When Ca1 In2 O4 (Cmcm) is calculated with DFT (PBEsol), the formation energy from the elements is -2.1 eV per atom. When Ge1 Ni1 Pd1 (P4/nmm) is calculated with DFT (r2SCAN), the formation energy from the elements is -0.4 eV per atom. When Cu1 Hg2 In1 Te4 (Cm) is calculated with r²SCAN+SOC, the formation energy from the elements is -0.3 eV per atom. When F6 K1 La1 Pb1 (P3) is calculated with SevenNet-0 (machine-learned potential), the formation energy from the elements is -3.3 eV per atom. When Cl2 F1 Rb1 (P4/mmm) is calculated with hybrid DFT (HSE06), the formation energy from the elements is -1.4 eV per atom. We ran DFT (r2SCAN) on Ag1 Br3 I1 Na3 (Pm-3m) and found that its formation energy from the elements is -1.5 eV per atom. When Ba2 Ca1 S4 Sr1 (P2/m) is calculated with DFT (PBEsol), the formation energy from the elements is -2.2 eV per atom. We ran PET-OMAD-S (machine-learned potential) on Be1 Cd3 Se1 Te3 (R3m) and found that its formation energy from the elements is -0.4 eV per atom. We ran mBEEF on Cd2 Mg2 S1 Se5 Sn2 (Cm) (remark: doubtful: it includes the strain energy of another functional's geometry) and found that its formation energy from the elements is -0.7 eV per atom. We ran vdW-DF2 on Ac1 Br1 Ge1 Mg1 (R-3m) and found that its formation energy from the elements is -1.2 eV per atom. When B1 Si1 Ta2 (P63/mmc) is calculated with DFT (r2SCAN), the formation energy from the elements is -0.6 eV per atom. When Mg2 Pb4 Se5 Te1 (P3m1) is calculated with PET-OMat-S (machine-learned potential), the formation energy from the elements is -0.6 eV per atom. When Ga5AsSb4 (I-4m2) is calculated with DFT (r2SCAN), the formation energy from the elements is -0.3 eV per atom. We ran mBEEF on Al1 Bi1 In1 P1 (P2221) and found that its formation energy from the elements is -0.2 eV per atom. When C1 Hf2 Si1 (P63/mmc) is calculated with hybrid DFT (HSE06), the formation energy from the elements is -0.9 eV per atom. When Nb1 Ta1 W1 (Imma) is calculated with WC (remark: doubtful: it includes the strain energy of another functional's geometry), the formation energy from the elements is 0.1 eV per atom. When Ge1 P4 Si1 Zn2 (I-4) is calculated with SevenNet-l3i5 (machine-learned potential), the formation energy from the elements is -0.3 eV per atom. When As1 Ge1 Sb3 Si1 Zn2 (P1) is calculated with PET-OMAD-S (machine-learned potential), the formation energy from the elements is 0.0 eV per atom. When CdIn2Te2Se2 (C2) is calculated with r²SCAN-L (remark: doubtful: it includes the strain energy of another functional's geometry), the formation energy from the elements is -0.6 eV per atom. We ran rev-vdW-DF2 on KGaSnS4 (I-4) and found that its formation energy from the elements is -0.8 eV per atom. When Au1 O2 Sc2 (I4/mmm) is calculated with hybrid DFT (HSE06) (remark: doubtful: it includes the strain energy of another functional's geometry), the formation energy from the elements is -2.7 eV per atom. We ran DFT (r2SCAN) on Cd2 Ge1 P4 Sn1 (I-4) and found that its formation energy from the elements is -0.2 eV per atom. When Cu3 Ni1 (Cmmm) is calculated with DFT (PBEsol), the formation energy from the elements is 0.0 eV per atom. When Mo2TiC3 (I4/mmm) is calculated with DFT (LDA) (remark: doubtful: it includes the strain energy of another functional's geometry), the formation energy from the elements is -0.3 eV per atom.